First-principles data

With TASK on r²SCAN+rVV10 geometries, we obtain for a short-circuited TiN(111)/Hf0.5Zr0.5O2(001)/TiN(111) capacitor with a polar Pca2_1 film and N-terminated electrodes (8 cation planes across the film, ordered alloy, misfit taken up by straining the rock-salt TiN, abrupt single-domain approximation, P measured from cubic fluorite, 1/2 H inserted per terminal cation at the top interface, downward polarization) (remark: not checked against measurements; an electrode reconstructed) an out-of-plane E-field in the film (negative if depolarizing) of 14.1 MV/cm.
Calculations on a w-Al0.67Sc0.33N(0001) capacitor (Mo(110) electrodes, shorted, V = 0) (8 cation planes thick, ordered alloy with zigzag chains of the rarer cation, bcc Mo strained to fit the film, abrupt single-domain model, with Nb in place of the metal of the electrode's first plane at its top interface, polarized away from the top interface) with PBEsol on r²SCAN+rVV10 geometries (remark: not checked against measurements) yield an out-of-plane E-field in the film (negative if depolarizing) of 4.0 MV/cm.
With r²SCAN+rVV10, we obtain for a shorted capacitor with a tetragonal BaTiO3 (001) ferroelectric layer (P4mm) on SrRuO3(001) and under SrMoO3(001), each electrode SrO-terminated at the film (17 cation planes thick, ending in TiO2, cubic perovskite SrRuO3 and cubic perovskite SrMoO3 strained to fit the film, abrupt single-domain model, polarized away from the top interface, reached by spontaneous reversal from the opposite polarity) (remark: not checked against measurements; sensitive to the k-mesh; sensitive to spin; a band edge is near the Fermi level in r2SCAN+rVV10, so carriers may spill into the film) an out-of-plane E-field in the film (negative if depolarizing) of -0.6 MV/cm.
Calculations on a w-Zn0.67Mg0.33O(0001) capacitor (Cu(111) electrodes, shorted, V = 0) (8-cation-layer monodomain film, zigzag-chain ordering of the minority cation, abrupt interfaces, face-centered cubic copper strained to match) with r²SCAN+rVV10 (remark: not checked against measurements; a band edge is near the Fermi level in r2SCAN+rVV10, so carriers may spill into the film) yield an out-of-plane E-field in the film (negative if depolarizing) of 1.7 MV/cm.